HF2⁻-induced Si–Si bond breaking in SiH(OSiH3)(SiH3)–SiH3 in water (cluster model for native silicon oxide), microsolvated by 3 extra waters, 1 mol/L etchant, associative route; ωB97M-V/SMD//B3LYP-D4 (remark: this method missed its lab check); largest free energy barrier at 25 °C measured from the reactants or any preceding minimum: 68.0 kJ mol⁻¹; log10 of the pseudo-first-order Eyring rate constant per bond in s⁻¹ at 25 °C and 1 mol/L etchant: 0.9; log10 k_Eyring (second order, per bond, k in L mol⁻¹ s⁻¹, dilute limit, 25 °C): 0.9
aqueous cleavage of the Ti-N bond of Ti(OH)3-NHTi(OH)3 (a cluster model of the oxidised surface of a nitride of Ti) by water (helped by NH3), hydrolysis reaction, 3 additional explicit waters, etchant concentration 1 mol/L; PBE0-D3(BJ)/SMD//B3LYP-D4 (remark: this method missed its lab check; the metal has fewer neighbors than in many solids, so may react far more easily than its film; the metal may hold too few waters; ωB97M-V's barriers on metals are below measured ones; forms with a further bridge, which can be much lower, were left out); largest free energy barrier at 25 °C measured from the reactants or any preceding minimum: 21.7 kJ mol⁻¹; log10 of the pseudo-first-order Eyring rate constant per bond in s⁻¹ at 25 °C and 1 mol/L etchant: 9.0
Si(OH)2F-CH2SiH3 (SiC or SiCO model cluster), Si-C bond cleavage by two HF in water, associative alternative to the most favorable pathway found, 1 M etchant as a preformed complex, 3 added explicit waters; ωB97M-V/SMD//B3LYP-D4 (remark: this method missed its lab check); largest free energy barrier at 25 °C measured from the reactants or any preceding minimum: 153.0 kJ mol⁻¹
H3PO4-mediated Si–Ge bond hydrolysis in Si(GeH3)2(OH)–GeH3 (SiGe cluster model) in water, 1 M etchant, +3 explicit H2O, direct reaction, no adduct formed; LC-ωPBE-D3(BJ)/SMD//B3LYP-D4 (remark: this method missed its lab check; ωB97M-V's barriers for Ge and SiGe are far above those from measured etch rates); largest free energy barrier at 25 °C measured from the reactants or any preceding minimum: 111.1 kJ mol⁻¹; log10 of the pseudo-first-order Eyring rate constant per bond in s⁻¹ at 25 °C and 1 mol/L etchant: -6.7
aqueous-phase scission of the silicon–oxygen bond in SiF3-OSiH3 (a molecular model for SiO2) by H2O2 (whose oxygen–oxygen bond stays intact), 3 additional explicit water molecules, 1 M etchant, associative pathway, not the lowest path found; LC-ωPBE-D3(BJ)/SMD//B3LYP-D4 (remark: this method missed its lab check); largest free energy barrier at 25 °C measured from the reactants or any preceding minimum: 64.3 kJ mol⁻¹
attack of aqueous F⁻, accompanied by NH4⁺, on SiO2 (modeled by the Si(OSiH3)3-OH cluster) with rupture of the Si–O bond, 3 additional explicit water molecules, 1 M preassociated etchant, associative pathway; r2SCAN-D4/SMD//B3LYP-D4 (remark: this method missed its lab check); largest free energy barrier at 25 °C measured from the reactants or any preceding minimum: 59.2 kJ mol⁻¹; base-10 logarithm of the per-bond Eyring rate in s⁻¹ at 25 °C and a pre-associated etchant concentration of 1 mol L⁻¹: 2.4
Ge–Si bond cleavage in GeH2(SiH3)-SiH3 (a cluster model of SiGe) by HF in aqueous solution, 1 M etchant, +2 explicit H2O, direct reaction, no adduct formed; ωB97M-V/SMD//B3LYP-D4 (remark: this method missed its lab check; ωB97M-V's barriers for Ge and SiGe are far above those from measured etch rates); largest free energy barrier at 25 °C measured from the reactants or any preceding minimum: 190.6 kJ mol⁻¹; log10 of the pseudo-first-order Eyring rate constant per bond in s⁻¹ at 25 °C and 1 mol/L etchant: -20.6; log10 k_Eyring (second order, per bond, k in L mol⁻¹ s⁻¹, dilute limit, 25 °C): -20.6
oxidative attack of H2O2 on the Ge–Se bond of the GeH2(OH)–SeGeH3 cluster model of GeSe in water, 3 additional explicit water molecules, 1 M etchant, stepwise oxidation; ωB97M-V/SMD//B3LYP-D4 (remark: this method missed its lab check; B3LYP-D4 and ωB97M-V disagree, so the saddle may be misplaced; probably too high, as this functional overestimates saddles with a long O-O bond); largest free energy barrier at 25 °C measured from the reactants or any preceding minimum: 143.0 kJ mol⁻¹; log10 of the pseudo-first-order Eyring rate constant per bond in s⁻¹ at 25 °C and 1 mol/L etchant: -12.3; log10 k_Eyring (second order, per bond, k in L mol⁻¹ s⁻¹, dilute limit, 25 °C): -12.3
Ti–O bond cleavage in Ti(OH)3-OTi(OH)3 (a cluster model of TiO2) by H3PO4 in aqueous solution, no further explicit waters, etchant at 1 mol/L, an alternative to the lowest path found, a path on which the metal first binds the new group; r2SCAN-D4/SMD//B3LYP-D4 (remark: this method missed its lab check; the metal has fewer neighbors than in many solids, so may react far more easily than its film; the metal may hold too few waters; ωB97M-V's barriers on metals are below measured ones; forms with a further bridge, which can be much lower, were left out); largest free energy barrier at 25 °C measured from the reactants or any preceding minimum: 60.9 kJ mol⁻¹
HF2⁻-induced Ge–O bond breaking in the oxidized-SiGe model compound Ge(OH)3-OSiH3 in water, microsolvated by 4 extra waters, 1 mol/L etchant, associative route; PBE0-D3(BJ)/SMD//B3LYP-D4 (remark: this method missed its lab check); largest free energy barrier at 25 °C measured from the reactants or any preceding minimum: 42.2 kJ mol⁻¹; log10 of the pseudo-first-order Eyring rate constant per bond in s⁻¹ at 25 °C and 1 mol/L etchant: 5.4
the aqueous cleavage of the Si-O bond of Si(CH3)(OH)2-OSi(OH)3 (a cluster model of a low-k organosilicate) by H3PO4 with H3O⁺, 3 further explicit waters, etchant at 1 mol/L, its parts already together, an alternative to the lowest path found, associative path; ωB97M-V/SMD//B3LYP-D4 (remark: this method missed its lab check); largest free energy barrier at 25 °C measured from the reactants or any preceding minimum: 81.6 kJ mol⁻¹
germanium-silicon bond oxidation by an aqueous etchant of H2O2 plus NH3 in the GeH(SiH3)2-SiH3 cluster used to model SiGe, 3 additional explicit water molecules, 1 M preassociated etchant, stepwise oxidation; LC-ωPBE-D3(BJ)/SMD//B3LYP-D4 (remark: this method missed its lab check; ωB97M-V's barriers for Ge and SiGe are far above those from measured etch rates); largest free energy barrier at 25 °C measured from the reactants or any preceding minimum: 105.4 kJ mol⁻¹; base-10 logarithm of the per-bond Eyring rate in s⁻¹ at 25 °C and a pre-associated etchant concentration of 1 mol L⁻¹: -5.7
the aqueous cleavage of the Ge-O bond of Ge(GeH3)2(OH)-OGeH3 (a cluster model of germanium's native oxide) by F⁻, 3 further explicit waters, etchant at 1 mol/L, associative path; ωB97M-V/SMD//B3LYP-D4 (remark: this method missed its lab check); largest free energy barrier at 25 °C measured from the reactants or any preceding minimum: 77.1 kJ mol⁻¹; log10 of the pseudo-first-order Eyring rate constant per bond in s⁻¹ at 25 °C and 1 mol/L etchant: -0.7; log10 k_Eyring (second order, per bond, k in L mol⁻¹ s⁻¹, dilute limit, 25 °C): -0.7
Si–C bond cleavage in the SiC or SiCO cluster model SiF3-CH2SiH3 by NH2O⁻ in aqueous solution, microsolvated by 3 extra waters, 1 mol/L etchant, associative route; r2SCAN-D4/SMD//B3LYP-D4 (remark: this method missed its lab check); effective activation Gibbs energy at 25 °C (maximum rise above the lowest preceding minimum, reactants and off-path minima included): 123.1 kJ mol⁻¹; log10 of the pseudo-first-order Eyring rate constant per bond in s⁻¹ at 25 °C and 1 mol/L etchant: -8.8
aqueous-phase hydrolysis of the Si-C linkage by H3O⁺ in the Si(OH)3-CH3 cluster representing a low-κ organosilicate dielectric, with 6 extra water molecules treated explicitly, 1 mol L⁻¹ etchant, via a dissociative pathway; ωB97M-V/C-PCM//B3LYP-D4 (remark: this method missed its lab check; probably too high, as the hydronium must stay beside the bond); largest free energy barrier at 25 °C measured from the reactants or any preceding minimum: 173.9 kJ mol⁻¹; log10 of the pseudo-first-order Eyring rate constant per bond in s⁻¹ at 25 °C and 1 mol/L etchant: -17.7
the aqueous cleavage of the Si-H bond of SiH3-H by water (helped by NH3), 3 further explicit waters, etchant at 1 mol/L, associative path; DLPNO-CCSD(T)/CBS//B3LYP-D4 plus ωB97M-V/SMD solvation (remark: this method missed its lab check; rough, as its top isn't a saddle); largest free energy barrier at 25 °C measured from the reactants or any preceding minimum: 109.7 kJ mol⁻¹; log10 of the pseudo-first-order Eyring rate constant per bond in s⁻¹ at 25 °C and 1 mol/L etchant: -6.4
Si(OH)F2-CH2SiH3 (SiC or SiCO model cluster), Si-C bond cleavage by two HF in water, associative alternative to the most favorable pathway found, 1 M etchant as a preformed complex, 3 added explicit waters; DLPNO-CCSD(T)/CBS//B3LYP-D4 plus ωB97M-V/SMD solvation (remark: this method missed its lab check); largest free energy barrier at 25 °C measured from the reactants or any preceding minimum: 158.7 kJ mol⁻¹
aqueous-phase oxidation by H2O2 of the Si-H bond in silicon modeled as a SiH(SiH3)2-H cluster, 1 further explicit water, etchant at 1 mol/L, an alternative to the lowest path found, one-step oxidation; r2SCAN-D4/SMD//B3LYP-D4 (remark: this method missed its lab check); largest free energy barrier at 25 °C measured from the reactants or any preceding minimum: 126.4 kJ mol⁻¹
the aqueous cleavage of the Si-Si bond of SiH3-SiH3 (a cluster model of silicon) by F⁻, 1 further explicit water, etchant at 1 mol/L, associative path; r2SCAN-D4/SMD//B3LYP-D4 (remark: this method missed its lab check; rough, as its top isn't a saddle; with so few waters the barrier may be far off); largest free energy barrier at 25 °C measured from the reactants or any preceding minimum: 52.3 kJ mol⁻¹; log10 of the pseudo-first-order Eyring rate constant per bond in s⁻¹ at 25 °C and 1 mol/L etchant: 3.6
rupture of the Si–N linkage of SiF3–N(SiH3)2 (a molecular model of silicon nitride) on reaction with the F⁻ ion in water, 1 explicit waters added, 1 mol/L etchant, associative (A) path, not the lowest-lying path found; r2SCAN-D4/SMD//B3LYP-D4 (remark: this method missed its lab check; rough, as a constrained structure stands in for a saddle; with so few waters the barrier may be far off; ωB97M-V's Si-N barriers are far below those from measured etch rates); largest free energy barrier at 25 °C measured from the reactants or any preceding minimum: 67.4 kJ mol⁻¹
the aqueous cleavage of the Si-O bond of Si(OSiH3)F2-OSiH3 (a cluster model of SiO2) by H3PO4, 6 further explicit waters, etchant at 1 mol/L, associative path; PBE0-D3(BJ)/SMD//B3LYP-D4 (remark: this method missed its lab check); largest free energy barrier at 25 °C measured from the reactants or any preceding minimum: 69.1 kJ mol⁻¹; log10 of the pseudo-first-order Eyring rate constant per bond in s⁻¹ at 25 °C and 1 mol/L etchant: 0.7
the aqueous cleavage of the Si-O bond of Si(CH3)(OH)2-OSiH3 (a cluster model of a low-k organosilicate) by water, 1 further explicit water, in pure water, an alternative to the lowest path found, associative path; ωB97M-V/SMD//B3LYP-D4 (remark: this method missed its lab check); largest free energy barrier at 25 °C measured from the reactants or any preceding minimum: 129.3 kJ mol⁻¹
Mo–O bond cleavage in MoO2(OH)-OMoO2OH (a cluster model of MoO3) by HF in aqueous solution, explicit solvation by 3 further H2O, 1 mol dm⁻³ etchant, mechanism in which the metal first coordinates the new ligand; ωB97M-V/C-PCM//B3LYP-D4 (remark: this method missed its lab check; the metal has fewer neighbors than in many solids, so may react far more easily than its film; the metal may hold too few waters; ωB97M-V's barriers on metals are below measured ones; forms with a further bridge, which can be much lower, were left out); largest free energy barrier at 25 °C measured from the reactants or any preceding minimum: 44.0 kJ mol⁻¹; log10 of the pseudo-first-order Eyring rate constant per bond in s⁻¹ at 25 °C and 1 mol/L etchant: 5.1
Ta–O bond cleavage in TaO(OH)2-OTaO(OH)2 (a cluster model of Ta2O5) by HF in aqueous solution, explicit solvation by 2 further H2O, 1 mol dm⁻³ etchant, mechanism in which the metal first coordinates the new ligand; LC-ωPBE-D3(BJ)/SMD//B3LYP-D4 (remark: this method missed its lab check; the vibrations don't confirm a saddle; the metal has fewer neighbors than in many solids, so may react far more easily than its film; the metal may hold too few waters; ωB97M-V's barriers on metals are below measured ones; forms with a further bridge, which can be much lower, were left out); largest free energy barrier at 25 °C measured from the reactants or any preceding minimum: 67.4 kJ mol⁻¹; log10 of the pseudo-first-order Eyring rate constant per bond in s⁻¹ at 25 °C and 1 mol/L etchant: 1.0
oxidative attack of H2O2 on the Si–Sn bond of the SiH3–SnH3 cluster model of SiGeSn in water, 3 additional H2O treated explicitly, etchant at 1 mol dm⁻³, oxidation in one elementary step as an alternative to the lowest route found; DLPNO-CCSD(T)/CBS//B3LYP-D4 plus ωB97M-V/SMD solvation (remark: this method missed its lab check); largest free energy barrier at 25 °C measured from the reactants or any preceding minimum: 132.7 kJ mol⁻¹
H2SO5-mediated oxidation of the SiGe model compound SiH2(GeH3)–H at the Si–H bond in water, 3 extra explicit H2O, preassociated etchant at 1 mol/L, concerted oxidation; ωB97M-V/SMD//B3LYP-D4 (remark: this method missed its lab check; B3LYP-D4 and ωB97M-V disagree, so the saddle may be misplaced; probably too high, as this functional overestimates saddles with a long O-O bond); largest free energy barrier at 25 °C measured from the reactants or any preceding minimum: 145.8 kJ mol⁻¹; base-10 logarithm of the per-bond Eyring rate in s⁻¹ at 25 °C and a pre-associated etchant concentration of 1 mol L⁻¹: -12.7
Cd–Te bond cleavage in Cd(OH)(H2O)2-TeH (a cluster model of CdTe) by HF in aqueous solution, explicit solvation by 3 further H2O, 1 mol dm⁻³ etchant, mechanism in which the metal first coordinates the new ligand; LC-ωPBE-D3(BJ)/SMD//B3LYP-D4 (remark: this method missed its lab check; the metal has fewer neighbors than in many solids, so may react far more easily than its film; the metal may hold too few waters; ωB97M-V's barriers on metals are below measured ones); largest free energy barrier at 25 °C measured from the reactants or any preceding minimum: 67.5 kJ mol⁻¹; log10 of the pseudo-first-order Eyring rate constant per bond in s⁻¹ at 25 °C and 1 mol/L etchant: 1.0
the aqueous cleavage of the Si-O bond of SiF2-O in the ring SiF2O(SiH2O)3 (a cluster model of SiO2) by H3PO4, 3 further explicit waters, etchant at 1 mol/L, an alternative to the lowest path found, associative path; ωB97M-V/C-PCM//B3LYP-D4 (remark: this method missed its lab check); largest free energy barrier at 25 °C measured from the reactants or any preceding minimum: 62.3 kJ mol⁻¹
aqueous cleavage of the B-O bond of B(OH)F-OSi(OH)3 (a cluster model of borosilicate glass) by HO2⁻ (keeping its O-O bond), microsolvated by 3 extra waters, 1 mol/L etchant, associative route; LC-ωPBE-D3(BJ)/SMD//B3LYP-D4 (remark: this method missed its lab check); largest free energy barrier at 25 °C measured from the reactants or any preceding minimum: 85.5 kJ mol⁻¹; log10 of the pseudo-first-order Eyring rate constant per bond in s⁻¹ at 25 °C and 1 mol/L etchant: -2.2
aqueous Si-N scission of Si(NH2)2(OH)-NH2 (SiN cluster model) by 2 HF, associative (A) path, second alternative to the lowest found, 3 added explicit waters, 1 M preassembled etchant; r2SCAN-D4/SMD//B3LYP-D4 (remark: this method missed its lab check; ωB97M-V's Si-N barriers are far below those from measured etch rates); largest free energy barrier at 25 °C measured from the reactants or any preceding minimum: 46.2 kJ mol⁻¹
wet-chemical oxidation of the Si-H bond of SiF3-H by H2O2 with added NH3 in aqueous solution, 3 additional explicit solvent waters, etchant standard state 1 mol/L, etchant pieces together from the start, non-lowest alternative, multistep oxidation; r2SCAN-D4/SMD//B3LYP-D4 (remark: this method missed its lab check; rough, as a constrained structure stands in for a saddle); largest free energy barrier at 25 °C measured from the reactants or any preceding minimum: 26.2 kJ mol⁻¹
the aqueous cleavage of the Si-As bond of SiH2(OH)-AsH2 (a cluster model of arsenic-doped silicon) by HF2⁻ with NH4⁺, 3 further explicit waters, etchant at 1 mol/L, its parts already together, associative path; r2SCAN-D4/SMD//B3LYP-D4 (remark: this method missed its lab check); largest free energy barrier at 25 °C measured from the reactants or any preceding minimum: 44.6 kJ mol⁻¹; base-10 logarithm of the per-bond Eyring rate in s⁻¹ at 25 °C and a pre-associated etchant concentration of 1 mol L⁻¹: 5.0